First-principles data

PBEsol predicts that Ba5Hf4O13 (#139) (+2% uniaxial deformation along [001]) has a computed smallest valence-to-conduction band gap at the same k-point of 3.764 eV.
PET-OMat-S (machine-learned potential) gives Ti2CoMg (F-43m) a volume of 15.3 Å³ per atom.
r2SCAN gives Co2Ag2Ni (#107) (remark: doubtful: it relaxed to a cell whose proportions differ from the given one's by over 8%) a formation enthalpy of 0.16 eV/atom.
PBEsol gives Ag2ZnSnS3Te (#8) (+3% shear deformation between [100] and [010]) a computed band-gap energy of 0.00 eV.
r2SCAN predicts that Sc2Ag (#139) (cell parameters taken from Ti2Ag) has an average distance from each atom to its closest neighbor of 2.799 angstrom and a mean bond length between the Sc site and its 12 nearest neighbours of 2.920 angstrom.
SevenNet-l3i5 (machine-learned potential) predicts that Ag (#139) (remark: doubtful: the cell is unstable against strain in DFT) has an elastic modulus C11 of 72.88 GPa, an elastic modulus C12 of 91.46 GPa, an elastic modulus C13 of 82.26 GPa, an elastic modulus C33 of 112.1 GPa and an elastic modulus C44 of 39.52 GPa.
vdW-DF3-opt2 gives TiZrBi (P4/nmm) (remark: without LO-TO splitting) a highest-frequency Γ mode without LO–TO splitting of 217 1/cm.
SOGGA gives PbZnSeTe (#10) a volume of 25.0 Å³ per atom.
r2SCAN predicts that GdRhGa (C2/m) (remark: doubtful: it includes the strain energy of another functional's geometry) has a total energy with respect to the P-62m structure of 67.16 meV atom⁻¹.
r2SCAN+D3(BJ) predicts that C8H4N2S2 (P21/c) (at 2 GPa) has a lattice parameter along the a axis of 3.639 angstrom, a lattice parameter b of 15.82 angstrom, a c lattice constant of 6.623 angstrom, a mass per unit volume of 1.926 g cm⁻³, an average distance from each atom to its closest neighbor of 1.262 angstrom and a smallest first-neighbour distance of hydrogen of 1.079 angstrom.
PET-OMat-S (machine-learned potential) predicts that InSc4N5 (#166) has a formation enthalpy of -1.51 eV/atom.
PBEsol+SOC gives LiRu3C (#221) an electronic DOS in a window of about ±0.2 eV centered on the Fermi energy of 1.251 states/eV per atom.